Computed values

Within r2SCAN, the (100) face of tetragonal NbSrO3 (#140) (11.3 Å thick film) is found to have a calculated band-gap energy of 0.00 eV.

Li substituting for Ru in Ru2Al3 (I4/mmm) (5.56% Li) was studied in r2SCAN, where its DOS within ~0.4 eV of EF equals 0.271 states/eV per atom.

A freestanding sheet of monoclinic ordered W0.5Mo0.5S2 (#7) (2-layer-thick film) was studied in MS-PBEl, where its IP equals 5.47 eV.

Within r2SCAN, a (100)-oriented film of Zn2BaSb2 (roughly 13 angstroms thick, using the ordered phase's crystallographic axes) is found to have a work function φ of 3.70 eV.